Crystal	Case	Method	Remark	Mean F-In ICOHP (added F bonded to 3 In) [eV]	Mean F-In bond order ICOBI (added F bonded to 3 In)
bixbyite-type In2O3(111) prefluorinated with 3.4 F/nm² in bridge sites, after uptake of 3.4 HF/nm²	1.78 nm² slab cell	r2SCAN+rVV10	a rebuilt layer, which a real surface needn't reach; from a provisional projection	-2.64	0.24